DFT results

DFT-r2SCAN gives the (111) surface of half-Heusler TiNiSn (space group F-43m) (no spin) a surface energy of 1.86 J/m^2.
DFT-r2SCAN gives the (100) surface plane of LiBC₄N₄ (LiTCB) (space group P4̄3m, no. 215) a surface energy of 0.30 J/m^2.